DFT results

Within HSE06, the MnCo₃Ga₂ (010) surface in Cmmm, #65 (17.8 Å thin film) is found to have a calculated band gap of 0.00 eV. IrRh₄ in R-3m, #166 was studied in r2SCAN, where its calculated band gap equals 0.00 eV. Within SCAN, Sc3BiSe4S2 in P21/m (remark: doubtful: it includes the strain energy of another functional's geometry) is found to have an enthalpy of mixing ΔH_mix from the P21/m end members Sc₃BiS₆ and Sc₃BiSe₆ of 9.404 meV per atom. Within r2SCAN, W substituting for Mo in SnMoO₄ in I4₁md, #109 (substitution level 1/4) (remark: not the ground state) is found to have a unit cell dimension a of 6.642 angstrom, a cell parameter along the c axis of 6.426 angstrom, an avg. dopant–NN distance (6 neighbors) of 1.988 angstrom and a change in cell volume per atom of 0.311 %. A neutral missing P atom in La₈As₃P₃N in R-3m, #166 (simulation box of 30 atoms) was studied in HSE06, where its electronic density of states near the Fermi level (within about 0.4 eV) equals 0.557 states/eV per atom. A neutral missing Zr atom in Zr₂WSi₂ in P4/mbm, #127 (simulation box of 30 atoms) was studied in r²SCAN+SOC, where its electronic density of states near the Fermi level (within about 0.4 eV) equals 0.409 states/eV per atom. Within r2SCAN, Se substituting for Sb in Ga3NPSb in C2 (1 in 5) is found to have a unit cell dimension a of 5.347 angstrom, a b lattice parameter of 16.02 angstrom, a cell parameter along the c axis of 3.772 angstrom, an avg. dopant–NN distance (4 neighbors) of 2.516 angstrom and a change in cell volume per atom of -1.080 %. Sn substituting for As in CaRu₂As₂ in I4/mmm, #139 (substitution level 1/10) was studied in r2SCAN, where its unit cell dimension a equals 4.214 angstrom, its cell parameter along the c axis equals 10.43 angstrom, its avg. dopant–NN distance (5 neighbors) equals 2.615 angstrom and its change in cell volume per atom equals 1.972 %. Within MACE-MPA-0 (machine-learned potential), Ti₄VBi₂ in I4/mcm, #140 is found to have a cell volume per atom of 20.0 A^3/atom. Within GAM, a (001) slab of Y₂GeSb (thickness ≈ 8 Å, indices referred to the ordered cell, Lu substituted for the outermost Y) is found to have an E_vac − EF of 3.57 eV. the FeRhPdZn (110) surface in F-43m, #216 (8.4 Å thin film) was studied in LDA, where its E_vac − EF equals 5.08 eV. Within HSE06, Ga substituting for Cd (site 4 of 4) in ordered Cd₀.₈Zn₀.₂S in Cm, #8 (substitution level 1/12) is found to have a calculated widest band gap in the vicinity of the Fermi level of 1.849 eV and a calculated energy separation between the highest filled and lowest empty states of 0.000 eV. Within optB88-vdW, Te substituting for Ga in gallium(II) sulfide (GaS) in R-3m, #166 (substitution level 1/14) is found to have a total spin moment per cell of 0.997 Bohr magnetons and a maximum local spin moment of 0.249 Bohr magnetons. Sc₂Ru₃Co in R-3m, #166 was studied in HSE06, where its electronic density of states near the Fermi level (within about 0.4 eV) equals 0.470 states/eV per atom, its spin polarization around the Fermi energy equals -19.64 % and its maximum local spin moment equals 1.914 Bohr magnetons. A neutral H interstitial in Sc₈C₂O in C2/m, #12 (33-atom cell, chemical potentials of the pure elements) was studied in r2SCAN, where its formation energy equals -0.87 eV. The (110) surface plane of disilicon carbide (Si₂C) in I4₁/amd, #141 (8.0 Å thin film) was studied in BLYP (remark: doubtful: it includes the strain energy of another functional's geometry), where its E_surf equals 1.57 J/m^2. A neutral Zn vacancy (site 2 of 4) in CdZnSSe in R3m (48-atom cell) was studied in r2SCAN, where its mean outward relaxation of the nearest neighbours around the defect equals 0.140 angstrom and its maximum atomic displacement in the host lattice equals 0.192 angstrom. Within BEEF-vdW, a neutral O interstitial in TaRuPtPd in Pmmm, #47 (simulation box of 32 atoms) is found to have an electronic density of states near the Fermi level (within about 0.4 eV) of 0.614 states/eV per atom. Within r2SCAN, the (100) surface of Ti6IrCo in I4/mmm (4.3 Å film) is found to have an electronic density of states near the Fermi level (within about 0.2 eV) of 1.011 states/eV per atom, a spin polarization around the Fermi energy of 0.47 % and a maximum local spin moment of 1.308 Bohr magnetons. Within revTPSS, a neutral H interstitial in RbVOBr₄ in C2, #5 (28-atom cell, chemical potentials of the pure elements) (remark: doubtful: it includes the strain energy of another functional's geometry) is found to have a formation energy of -0.26 eV. Within HISS, CaPtSiGe2 in I4mm is found to have an electronic density of states near the Fermi level (within about 0.4 eV) of 0.243 states/eV per atom. the Y₂PTe (11-20) surface in R-3m, #166 (8.1 Å thin film) was studied in PBEsol, where its E_surf equals 1.21 J/m^2. the Mg₂Pd₃Zn₄ (001) surface in C2/m, #12 (15.0 Å thin film) was studied in r2SCAN, where its E_surf equals 1.49 J/m^2. Within r²SCAN+D3(BJ), Bi₂TeSe₂ in Cm, #8 is found to have a VRH shear modulus G of 16.14 GPa, a modulus of elasticity (Hill average) of 41.14 GPa, an enthalpy of mixing ΔH_mix from the R3m end members Bi₂Te₃ and Bi₂Se₃ of -3.281 meV per atom and a Poisson's ratio (Hill) of 0.275.